Computed values

formula	symmetry	theory	mean atomic volume [A^3/atom]
BaSrF2Br2	P4mm, tetragonal	r2SCAN	23.7
HgZnTe2	P-4m2, tetragonal	r2SCAN	31.9